Simulation summary

YbGa2Al2 [I4/mmm, No. 139], (1 0 0) surface, d_slab = 8.3 Å by r2SCAN meta-GGA → E_vac − E_F 4.2 eV
Hf4VGa3 [I4/mcm, No. 140], (1 0 1) surface, d_slab = 11.6 Å by HSE06 hybrid DFT → E_vac − E_F 3.8 eV
PdAl2 [Fm-3m], (110) surface, 10.4 Å film by r2SCAN meta-GGA → E_vac − E_F 4.5 eV
NbV4Fe5 [P4/mmm, No. 123], (1 1 0) surface, d_slab = 4.0 Å by GGA-PBEsol (remark: doubtful) → E_vac − E_F 4.5 eV
ScTi2PtN [I4/mcm, No. 140], (1 0 0) surface, d_slab = 5.7 Å by HISS → E_vac − E_F 3.0 eV
ordered Ta0.125Nb0.875 [I4/mmm, No. 139], (1 0 0) surface, d_slab = 9.2 Å by r2SCAN+SOC → E_vac − E_F 4.6 eV
Cd4SnSe5 [I4/mmm, No. 139], (0 0 1) surface, d_slab = 14.2 Å by HISS (remark: doubtful: this k-mesh is coarse for a metal) → E_vac − E_F 4.3 eV
KRhTe2 [R3m, No. 160], (11-20) surface, d_slab = 4.1 Å by HSE06 hybrid DFT → E_vac − E_F 3.9 eV